Simulation summary

formula; symmetry; case; method; result
Ca4Al6O12S; I-43m; -; hybrid DFT (HSE06); relative weight of the four-phonon channel in the scattering of phonons that carry heat, from HSE06-based Boltzmann transport at 300 K 12.8 %
Magnéli phase tetravanadium heptoxide; -; temperature: 300; hybrid DFT (HSE06); "relative weight of the four-phonon channel in the scattering of phonons that carry heat, from HSE06-based Boltzmann transport at 300 K 2.5 %; phonon mean free path at which the normalized cumulative κL reaches 0.5 (BTE with HSE06, T = 300 K) 56.4 nm"